Crystal & Space group & Functional & Remark & Formation enthalpy [eV per atom] \\
\hline
Cu5Ag & R32 & DFT-PBEsol & - & 0.08 \\
Al3Ga3N4P2 & P3m1 & MACE-MPA-0 (machine-learned potential) & - & -0.68 \\
Sn2Cd3Se3TeS & Cm & DFT-r2SCAN & - & -0.50 \\
WPt5 & P4/mmm & DFT-PBEsol & - & -0.15 \\
TiGa3 & Pm-3m & DFT-HSE06 & - & -0.34 \\
MoTaSnS6 & P3m1 & PET-OMat-S (machine-learned potential) & doubtful: it includes the strain energy of another functional's geometry & -0.60 \\
Ga2Ir2Fe2AlZr & P-4m2 & MACE-MPA-0 (machine-learned potential) & - & -0.45 \\
Pt4Ti2HfSb4 & Aem2 & PET-OMat-S (machine-learned potential) & - & -0.75 \\